Nb1 S2 Se4 Sn2 (P3m1, no. 156), +2.4% (0001) biaxial strain by rev-vdW-DF2 (remark: doubtful) => E_strain 10.72 meV/atom
β-HgS (F-43m, no. 216), -0.75% (001) biaxial strain by MS1 => E_strain 0.425 meV/atom, avg. in-plane stress (+ = tension) -0.318 GPa
TiWRu3Co3 (P-4m2), +2% biaxial strain in the (100) plane by MACE-MPA-0 (machine-learned potential) => E_strain 9.183 meV/atom, avg. in-plane stress (+ = tension) 5.458 GPa
K3 Na1 Nb4 O12 (Im-3m, no. 229), -2.4% (111) biaxial strain by r²SCAN => E_strain 16.79 meV/atom, avg. in-plane stress (+ = tension) -8.755 GPa
Ti3HfCN3 (P4/mmm), +3% uniaxial strain along [110] by PET-OMat-S (machine-learned potential) => E_strain 10.88 meV/atom, tension-positive uniaxial stress 11.24 GPa
Ge1 O4 Zr1 (P4/nbm, no. 125), +1% (001) biaxial strain by rigid-ion Morse (force field) => E_strain 3.381 meV/atom, avg. in-plane stress (+ = tension) 5.103 GPa
Ag2 Cs3 I1 (P4/mmm, no. 123), uniaxial [100] strain of -1.5% by MACE-MPA-0 (machine-learned potential) => E_strain 0.555 meV/atom, tension-positive uniaxial stress -0.251 GPa
Fe2PdNi5 (Pbam), +1% biaxial strain in the (001) plane by MACE-MPA-0 (machine-learned potential) => E_strain 1.782 meV/atom, avg. in-plane stress (+ = tension) 2.357 GPa
Pb4 Se3 Sn1 Te2 (I4mm, no. 107), +1% (001) biaxial strain by GFN1-xTB (tight binding) => E_strain 4.805 meV/atom, avg. in-plane stress (+ = tension) 2.810 GPa
trirutile-type MgBi2O6, uniaxial [110] strain of +1.5% by r²SCAN => E_strain 2.001 meV/atom, tension-positive uniaxial stress 3.684 GPa
Hg2 S5 Zn3 (R3m, no. 160), uniaxial [1-100] strain of -1% by GGA-PBEsol => E_strain 0.475 meV/atom, tension-positive uniaxial stress -0.636 GPa
Cu4 S1 Te5 Zr2 (Cm, no. 8), +4.5% (001) biaxial strain by r²SCAN => E_strain 26.78 meV/atom, avg. in-plane stress (+ = tension) 3.712 GPa
Ca5PdAg4 (P4/mmm), +1% uniaxial strain along [100] by PET-OMAD-S (machine-learned potential) => E_strain 0.321 meV/atom, tension-positive uniaxial stress 0.435 GPa
Ba2 O6 Se1 Zn1 (Fm-3m, no. 225), uniaxial [001] strain of +2.4% by SevenNet-0 (machine-learned potential) => E_strain -2.386 meV/atom, tension-positive uniaxial stress -0.889 GPa
Mo1 Ta2 W4 (R-3m, no. 166), uniaxial [0001] strain of -1.2% by PET-OMat-S (machine-learned potential) => E_strain 1.898 meV/atom, tension-positive uniaxial stress -3.113 GPa
Ge4 Ni3 Pt1 (Pm, no. 6), uniaxial [010] strain of +3% by MACE-MPA-0 (machine-learned potential) => E_strain 2.739 meV/atom, tension-positive uniaxial stress 2.131 GPa
Ge1 Se2 Sn1 (C2/m, no. 12), uniaxial [0001] strain of -1% by GGA-PBEsol => E_strain 0.449 meV/atom, tension-positive uniaxial stress -0.599 GPa
Au4 In1 Sb3 (Cmmm, no. 65), -0.75% (010) biaxial strain by MACE-MPA-0 (machine-learned potential) => E_strain 1.193 meV/atom, avg. in-plane stress (+ = tension) -1.094 GPa
Au1 Cl3 (P21/c, no. 14), +1% (001) biaxial strain by rev-vdW-DF2 => E_strain 0.053 meV/atom, avg. in-plane stress (+ = tension) 0.140 GPa
CdSn4Se5 (I4/m), -1.5% biaxial strain in the (001) plane by r²SCAN (remark: doubtful: the cells may differ in a second way, such as a distortion that only some of them made, so their differences needn't come from the stated change) => E_strain 3.543 meV/atom, avg. in-plane stress (+ = tension) -2.108 GPa
Hf2 S5 Se1 Sn1 (P3m1, no. 156), +1.5% (0001) biaxial strain by PET-OMat-S+D3(BJ) (machine-learned potential) => E_strain 5.010 meV/atom, avg. in-plane stress (+ = tension) 2.318 GPa
C1 O6 Si2 (C2, no. 5), biaxially strained by +1.5% in the (001) plane, cell otherwise fixed by r2SCAN+D3(BJ) => E_strain 2.281 meV/atom, avg. in-plane stress (+ = tension) 2.992 GPa
Bi1 Cu6 Sb1 Se8 (Amm2, no. 38), +3.6% (001) biaxial strain by GGA-PBEsol => E_strain 8.730 meV/atom, avg. in-plane stress (+ = tension) 1.658 GPa
Mo1 Se1 Te1 (Cm, no. 8), biaxially strained by -1.5% in the (100) plane, cell otherwise fixed by r2SCAN+rVV10 => E_strain 6.792 meV/atom, avg. in-plane stress (+ = tension) -3.030 GPa